{"formula": "gas-phase ligand exchange WH2Cp2 + Al(CH3)3 → WH(CH3)Cp2 + AlH(CH3)2", "xc": "PW6B95-D3(BJ)//ωB97X-D3(BJ)", "remark": "not checked against measurements", "reaction enthalpy at 298 K [kJ/mol]": 75.7}